We ran r2SCAN+rVV10 on the reaction Ge-S + NH3 → Ge-NH2 + H-S of one molecule with one Ge-S bond in a-GeS2 (pre-reaction complex at one 2.15 Å bond chosen for a low-energy transition state, attacked Ge bonded to 3 S, leaving S bonded to 2 Ge, Ge–S–Ge angle 105°) (remark: a learned potential made the glass) and found that its separation between the Ge under attack and the departing S is 2.20 Å, its distance between the attacked Ge and the N of the molecule is 1.99 Å, its distance between the N of the molecule and the transferred H is 1.03 Å and its distance between the leaving S and the transferred H is 3.03 Å.